Simulation summary

According to PBEsol, Pt at the Al position (Pt_Al) in purple plague (AuAl2) (1 in 16) has a density of states N(E) averaged over approximately EF ± 0.4 eV of 0.342 states/eV per atom.